DFT results

formula	space group	case	theory	remark	result
CH3CH2CH3/Rh(111)	-	-	RPBE//rev-vdW-DF2	the same calculation in rev-vdW-DF2 missed its lab check	E_ad (negative = bound) 0.29 eV; reaction energy of formation from gaseous CH4 and gaseous H2 1.90 eV
bismuth atom replacing sulfur in a free-standing 2H-WS2 monolayer	-	-	rev-vdW-DF2	not checked against measurements	E_f^0 referenced to solid bismuth and α-sulfur 2.91 eV
a-SiO2 (4.1 OH/nm²)	-	Mo(CO)6 adsorbed on a full inhibitor layer of 2,2,6,6-tetramethyl-3,5-heptanedione (enol) (bound by Hthd + OH* → C11H19O2* + H2O; 1.4 per nm²), lateral cell area 1.45 nm², under 10 Pa of gas	transition-state theory on HSE06-D3(BJ)//r2SCAN+rVV10	not checked against measurements; one patch of a glass that a learned potential made; the reference layer relaxed to a lower form; the slab has a lower form; with estimated vibrations	log10 of the fractional coverage of physisorbed or chemisorbed intact molecules in equilibrium with the gas at 250 °C, not counting reactions -7.6
a-HfO2 (6.7 OH/nm²)	-	bis(ethylcyclopentadienyl)ruthenium adsorbed on a full inhibitor layer of butylphosphonic acid (bound by BuPO3H2 + OH* → PC4H10O3* + H2O; 3.3 per nm²), less one molecule per cell,, simulation cell cross-section 1.19 nm²	transition-state theory on HSE06-D3(BJ)//r2SCAN+rVV10	not checked against measurements; one patch of a glass that a learned potential made; with estimated vibrations	Arrhenius E_a for molecular desorption at 250 °C 1.36 eV; 150 °C rate constant for desorption as the intact molecule, as log10(k/s⁻¹) 2.0; 250 °C rate constant for desorption as the intact molecule, as log10(k/s⁻¹) 5.2; 350 °C rate constant for desorption as the intact molecule, as log10(k/s⁻¹) 7.2
aqueous half-reaction [Cu(S2O3)(H2O)3] + e⁻ ⇌ [Cu(S2O3)(H2O)3]⁻	-	ligand, in any protonation state: thiosulfate	r2SCAN-D4/SMD//B3LYP-D4 with no outer waters and a literature proton hydration energy	the same calculation in ωB97M-V/SMD missed its lab check; the method's mean absolute error on like measurements is 0.26 V	E⁰ vs. standard hydrogen electrode 0.16 V
3C-SiC (F-43m) with In on 3.12% of the Si sites (1.5×10²¹ cm⁻³)	-	periodic array of neutral dopants, at the undoped r2SCAN lattice, no spin-orbit coupling	DFT (r2SCAN)	not checked against measurements; its carriers are neither clearly free nor bound	shift of the conduction band minimum on doping, referenced to the host atomic cores 0.113 eV; spectral weight retained by the conduction band edge 96 %; In contribution to the conduction band minimum 3.2 %; CBM spin splitting (minority − majority) 0.006 eV
reaction Sc(MeCp)3* → Sc(MeCp)2* + (MeCp)* on Al/Sc-terminated Al3Sc(111)	-	-	r2SCAN+rVV10//rev-vdW-DF2	this method puts whole depositions too far uphill	reaction energy at infinite separation of the adsorbed species -0.76 eV
rutile (110) TiO2/SiO2 SL	-	2 and 2 cation planes in turn, stress-free, space group Pmma	r2SCAN+rVV10	not checked against measurements	effective CN of Si atoms 5.9; maximum displacement of silicon atoms from their ideal sites 0.11 angstrom; maximum displacement of oxygen atoms from their ideal sites 0.21 angstrom
gas-phase dissociative electron attachment e⁻ + Ge(SMe)4 → Ge(SMe)3⁻ + SMe	-	-	r2SCAN-D4//ωB97X-D3(BJ)	not checked against measurements	E_th (thermochemical, 0 K) 0.41 eV
stack of ZrO2 (monoclinic, (010) orientation) between TiN(001) electrodes with its oxygen content raised by 5.5 atoms/nm²	-	N atom (bonded to 5 Ti at 2.01 to 2.24 Å; in the electrode's outer plane) in a stack	LAK ΔSCF on r2SCAN geometries	atoms' shifts narrowly missed their lab check; one small model of the interface	Fermi-level-referenced N 1s binding energy (calibrated with one measured line) 396.34 eV; relative N 1s binding energy (mean line inside the electrode set to zero) -0.78 eV
AlN	#186	substitutional P solute on the N site at the (0001) growth fault (I1), q = 0	DFT (r2SCAN)	not checked against measurements	segregation energy at the site closest to the fault plane (negative = bound) -0.228 eV; change in fault energy per 1% of sites, estimated for a dilute random solid solution -1.2 mJ/m²
wurtzite ZnO (0001) slab model (space group P63mc, 6 cation layers, no substrate)	-	2×2 slab model with a 36 Å² cross section, F⁻/H⁺ added to the positive/negative side, 2 per side	LDA on r2SCAN+rVV10 geometries	not checked against measurements	surface energy γ (mean of both faces, relative to the crystal and free HF at 0 K) 0.37 J m-2; energy relative to bulk wurtzite (P63mc) and isolated HF at 0 K 69.6 meV per cation
Si_Al at the 180° domain wall parallel to (10-10) in hexagonal wurtzite AlN	-	zigzag polarity inversion boundary (IDB*), +2% biaxial strain normal to [0001], defect charge +1 e, one defect for every 93 Å² of boundary, boundary forced to advance as a plane	PBEsol on r2SCAN+rVV10 geometries	not checked against measurements	ΔE‡ for motion of the undefected domain wall, same area of wall 2.288 eV
Pca2_1 Hf0.5Zr0.5O2 (110) slab in vacuum (8 cation layers)	-	[001] polar axis, Hf and Zr on alternating atomic planes, H2O adsorbed on both surfaces at 3 per 37 Å² each	PBEsol on r2SCAN+rVV10 geometries	the same calculation in r2SCAN+rVV10 missed its lab check	surface energy γ (mean of both faces, relative to the crystal and free H2O at 0 K) -0.41 J m-2; ΔE per adsorbed H2O with respect to the clean film (negative when adsorption is favored) -1.535 eV
Ti(CH3CH(CH3)O)(NH) adsorbed on N/Ti-terminated TiN(100)	-	-	rev-vdW-DF2	this method missed its lab check	formation energy referenced to solid Ti and gas-phase CH4, H2O, NH3 and H2 -0.08 eV
reaction Ir(acac)* + H* → Ir* + Hacac* on Si-terminated IrSi(011) (axes b < a < c)	-	Hacac: acetylacetone (enol), acac: acetylacetonate	RPBE//rev-vdW-DF2	this method puts whole depositions too far uphill	reaction energy at infinite separation of the adsorbed species 0.64 eV
wurtzite GaN	-	Cr_Ga center, charge +1, spin 1, about C3v symmetry, nucleus: Ga with 4 N at 1.94 to 1.95 Å, 5.52 Å from the atom with the most spin, mean of 3 alike	DD-PBE0 on HSE06 geometries	the sign means little, as η is near 1	e²qQ/h for ⁶⁹Ga 2.85 MHz
sub-stoichiometric tetragonal Hf0.5Zr0.5O2 (P42/nmc) with 1.56% uncompensated vacancies on O sites	-	epitaxial constraint: polar phase (111), biaxial strain +2%, orientation of lowest energy for this phase, 1 SQS, Hf16Zr16O63	DFT (LDA)	not checked against measurements; the tetragonal cell is distorted, and is tetragonal only on average	mean high-frequency relative permittivity 5.55
model native oxide of Cu: Cu2O(100), bridging OH coverage 5.6 per nm²	-	MoCl5 adsorbed, simulation cell cross-section 1.43 nm²	transition-state theory on optB88-vdW//r2SCAN+rVV10	not checked against measurements; an electron probably moves on adsorption; includes a rearrangement of the surface	Arrhenius E_a for molecular desorption at 250 °C 2.00 eV; 150 °C rate constant for desorption as the intact molecule, as log10(k/s⁻¹) -6.3; 250 °C rate constant for desorption as the intact molecule, as log10(k/s⁻¹) -1.7; 350 °C rate constant for desorption as the intact molecule, as log10(k/s⁻¹) 1.3; 450 °C rate constant for desorption as the intact molecule, as log10(k/s⁻¹) 3.5
Ta(N(CH3)2)3 adsorbed on TaSi2(10-12) terminated by a plane of Si atoms	-	-	optB88-vdW//rev-vdW-DF2	the same calculation in rev-vdW-DF2 missed its lab check	E_form using solid Ta and CH4, NH3 and H2 gases as references 2.29 eV
gaseous AgF2⁻	-	singlet, anion of: silver difluoride	ωB97X-D3(BJ)	-	silver–fluorine distance (centre to ligand) 2.043 angstrom; angle F-Ag-F 180 deg
SnAgLu	#189	crystal structure from r2SCAN	DFT-PBEsol	-	average carrier speed at the Fermi level 4.80 ×10⁵ m/s
GaInZnO4	#160	B_Ga center, modelled as ordered, net defect charge +2 e, off-centre relaxation of B, scattering by free carriers omitted, mean over directions	HSE06 (partly with r2SCAN force constants) + T-matrix and Boltzmann transport	the same calculation in r2SCAN missed its lab check on dopants that give free carriers; the defect's scattering is probably a little low; the real, disordered material conducts heat much less well	defect concentration for a 10% reduction in lattice thermal conductivity at room temperature 1.3e+19 per cm³; defect concentration for a 50% reduction in lattice thermal conductivity at room temperature 2.1e+20 per cm³
clean (110) facet of Mo	-	reaction MoCl5 → MoCl4* + Cl* at a full inhibitor layer of hexafluoroacetylacetone (enol) (bound by Hhfac → C5HO2F6* + ½ H2; 2.6 per nm²), less one molecule per cell,, lateral cell area 1.54 nm², under 10 Pa of gas	transition-state theory on optB88-vdW//r2SCAN+rVV10	not checked against measurements; an upper limit; with estimated vibrations	log10 γ (γ = reaction probability per collision) at 400 °C 0.0